Calculations on the P6/mmm BaAg5 (10-10)/Fm-3m NaCl (100) interface with r2SCAN+rVV10 with HSE06 band edges (remark: this method failed a lab check: a barrier's change between two metals on one substrate) yield an electron barrier height of 2.47 eV and a hole barrier height of 4.21 eV.

With r2SCAN+rVV10 with HSE06 band edges, we obtain for Pmmn CuTe(001) on P21/c HfO2(111) (remark: this method failed a lab check: a barrier's change between two metals on one substrate) an electron barrier height of 2.63 eV and a hole barrier height of 3.03 eV.

With r2SCAN+rVV10 with HSE06 band edges, we obtain for the Pm-3m FeCo (110)/R-3m B (11-20) interface (remark: this method failed a lab check: a barrier's change between two metals on one substrate) an electron barrier height of 2.12 eV and a hole barrier height of -0.0647 eV.

With r2SCAN+rVV10 with HSE06 band edges, we obtain for the P63/mmc AuSn (0001)/F-43m SiGe (110) interface (remark: this method failed a lab check: a barrier's change between two metals on one substrate) an electron barrier height of 0.907 eV and a hole barrier height of 0.101 eV.

Calculations on the Pm-3m HfRu (110)/F-43m BN (110) interface with r2SCAN+rVV10 with HSE06 band edges (remark: this method failed a lab check: a barrier's change between two metals on one substrate) yield an electron barrier height of 2.86 eV and a hole barrier height of 2.93 eV.

With r2SCAN+rVV10 with HSE06 band edges, we obtain for the Fm-3m Cu (100)/P213 ZrOS (100) interface (remark: this method failed a lab check: a barrier's change between two metals on one substrate) an electron barrier height of 0.996 eV and a hole barrier height of 2.49 eV.

Calculations on I4/m Ti5Te4(110) on P42/mnm GeO2(100) with r2SCAN+rVV10 with HSE06 band edges (remark: this method failed a lab check: a barrier's change between two metals on one substrate) yield an electron barrier height of -0.0325 eV and a hole barrier height of 3.78 eV.

Calculations on the Cmc21 MoP2 (111)/F-43m ZnSe (110) interface with r2SCAN+rVV10 with HSE06 band edges (remark: this method failed a lab check: a barrier's change between two metals on one substrate) yield an electron barrier height of 1.03 eV and a hole barrier height of 1.31 eV.

With r2SCAN+rVV10 with HSE06 band edges, we obtain for the Fm-3m Al (111)/Fm-3m Cs2ZrCl6 (111) interface (remark: this method failed a lab check: a barrier's change between two metals on one substrate) an electron barrier height of 0.945 eV and a hole barrier height of 3.98 eV.

Calculations on Fm-3m Co2MnGe(100) on Pnma SrZrO3(010) with r2SCAN+rVV10 with HSE06 band edges (remark: this method failed a lab check: a barrier's change between two metals on one substrate) yield an electron barrier height of 1.78 eV and a hole barrier height of 3.52 eV.

With r2SCAN+rVV10 with HSE06 band edges, we obtain for Fm-3m Ag(111) on Fm-3m Li2Te(111) (remark: this method failed a lab check: a barrier's change between two metals on one substrate) an electron barrier height of 1.20 eV and a hole barrier height of 1.72 eV.

With r2SCAN+rVV10 with HSE06 band edges, we obtain for TiN(001) on Sc2Si2O7(111) (thortveitite structure) an electron barrier height of 1.15 eV.

In experiments on Ag on ZnSe, the Schottky barrier for electrons is 1.21 eV (300 K, n-type, highest reported value). Calculations on the Fm-3m Ag (110)/F-43m ZnSe (110) interface with r2SCAN+rVV10 with HSE06 band edges (remark: this method failed a lab check: a barrier's change between two metals on one substrate) yield an electron barrier height of 1.03 eV and a hole barrier height of 1.31 eV.

Calculations on the Fm-3m YB12 (110)/Fd-3m C (100) interface, lattice match 3 with r2SCAN+rVV10 with HSE06 band edges (remark: this method failed a lab check: a barrier's change between two metals on one substrate) yield an electron barrier height of 4.68 eV and a hole barrier height of 0.628 eV.

Calculations on Pnma HfSi(110) on Fm-3m NaCl(100) with r2SCAN+rVV10 with HSE06 band edges (remark: this method failed a lab check: a barrier's change between two metals on one substrate) yield an electron barrier height of 2.02 eV and a hole barrier height of 4.67 eV.

Calculations on W on InAs(001) with r2SCAN with HSE06 band edges (remark: this method failed a lab check: a barrier's change between two contacts on one III–V crystal; this method failed a lab check: a barrier's change between two nitrides or other such compounds on Si or Ge) yield an electron barrier height of -0.415 eV and a hole barrier height of 0.665 eV.

With r2SCAN with hybrid band edges, we obtain for amorphous Al0.5Si0.5O0.7N0.7 on 4H-SiC (remark: a learned potential made the glass; this method failed a lab check: barrier for electrons) a conduction band offset (Al0.5Si0.5O0.7N0.7 relative to 4H-SiC) of 1.44 eV.

Calculations on the P-3m1 TiTe2 (0001)/R-3 ScCl3 (0001) interface with r2SCAN+rVV10 with HSE06 band edges (remark: this method failed a lab check: a barrier's change between two metals on one substrate) yield an electron barrier height of 1.10 eV and a hole barrier height of 4.05 eV.

With r2SCAN+rVV10 with HSE06 band edges, we obtain for the P-3m1 Ti2O (01-11)/P63mc InN (10-10) interface (remark: this method failed a lab check: a barrier's change between two metals on one substrate) an electron barrier height of -0.582 eV and a hole barrier height of 1.27 eV.

With r2SCAN+rVV10 with HSE06 band edges, we obtain for Pt(001) on KTaO3(110) (cubic perovskite structure) an electron barrier height of 0.439 eV.

With r2SCAN with HSE06 band edges, we obtain for Er on BeTe(001) (remark: this method failed a lab check: a barrier's change between two contacts on one III–V crystal; this method failed a lab check: a barrier's change between two nitrides or other such compounds on Si or Ge; 4f levels left out) an electron barrier height of 1.28 eV and a hole barrier height of 1.13 eV.

With r2SCAN+rVV10 with HSE06 band edges, we obtain for the P-6m2 ZrTe (11-20)/Imma Ca3GeO (110) interface (remark: this method failed a lab check: a barrier's change between two metals on one substrate) an electron barrier height of 0.399 eV and a hole barrier height of 0.211 eV.

With r2SCAN+rVV10 with HSE06 band edges, we obtain for the P63/mmc Lu (10-10)/Fm-3m LiCl (100) interface (remark: this method failed a lab check: a barrier's change between two metals on one substrate) an electron barrier height of 2.70 eV and a hole barrier height of 5.19 eV.

Calculations on the P6/mmm LaZn5 (11-21)/F-43m BAs (110) interface with r2SCAN+rVV10 with HSE06 band edges (remark: this method failed a lab check: a barrier's change between two metals on one substrate) yield an electron barrier height of 1.48 eV and a hole barrier height of 0.269 eV.